We ran transition-state theory on optB88-vdW//r2SCAN+rVV10 on the reaction Ru(C6H6)(chd) → C12H13Ru* + H* (by C-H scission; Ru(C6H6)(chd) = (benzene)(1,3-cyclohexadiene)ruthenium) at a full inhibitor layer of acetylacetone (enol) (bound by Hacac → C5H7O2* + ½ H2; 2.5 per nm²), less one molecule per cell, on bare ruthenium(0001) (lateral cell area 1.57 nm², under 10 Pa of gas) (remark: not checked against measurements; a spectator ligand has slipped on or left its metal; its electronic state is in doubt; with estimated vibrations) and found that its log10(k_rev/s⁻¹) at 250 °C is 7.7.

When an N atom (in C6H18HfN3; bonded to 2 C and Hf; accepting an H bond from O; one of 3 alike) of the adsorbed product of the step O-H* + Hf(NMe2)4 → O-Hf(NMe2)3* + HNMe2 on GaAs(110), with one OH on each top Ga and one H on each top As (coverage 0.74 per nm²) is calculated with PBEsol ΔSCF on r2SCAN+rVV10 geometries (remark: not checked against measurements; the surface is metastable, as it has a lower form; the product may have lower forms), the N 1s binding energy shift relative to N bonded to 2 C and one Hf in gas-phase TDMAH is -0.58 eV.

We ran rev-vdW-DF2 on the reaction Al(CH3CH(CH2)CH3)(Cp)* → Al(Cp)* + CH3CH(CH2)CH3* on Al/Sc-terminated Al3Sc(111) (remark: this method missed its lab check) and found that its E_TS − E_IS, with the adsorbed reactant as initial state is 0.67 eV.

We ran PBEsol ΔSCF on r2SCAN+rVV10 geometries on the (101) surface of α-cristobalite SiO2 with OCH3 at a coverage of 4.9 nm⁻² (remark: its lab check passed, but had no case like this) and found that its BE(Si 2p3/2) relative to E_vac for interior atoms ~5 Å beneath the surface (single-line experimental calibration) is 107.39 eV and its BE(O 1s) relative to E_vac for interior atoms ~5 Å beneath the surface (single-line experimental calibration) is 536.86 eV.